Calculated properties

| crystal | space group | functional | result | expt. |
|---|---|---|---|---|
| CaTeO3 | P21 | r²SCAN+rVV10 | formation energy -2.16 eV per atom | CaTeO3 (phase not stated): formation enthalpy = -2.328 eV/atom |
| Ga3Nb | #139 | PBEsol | logarithmic mean energy of the phonons that couple 19.0 meV; product of λ and the phonons' mean square energy 61 meV² | - |